First-principles data

α-cristobalite SiO2(101) with 2.4 OSiMe3 and 2.4 OH per nm², C atom (in CH2; bonded to 2 H, and to C and Si of the surface) of reacted CH2 (turned into C2H5 (with CH3 from the slab, on Si)), coverage 0.61 per nm²
functional: HSE06 ΔSCF on r²SCAN+rVV10 geometries
remark: not checked against measurements; one of several forms of this termination; other products may be lower
shift in C 1s core ionisation energy relative to carbon attached to 4 H in CH₄ gas: -2.00 eV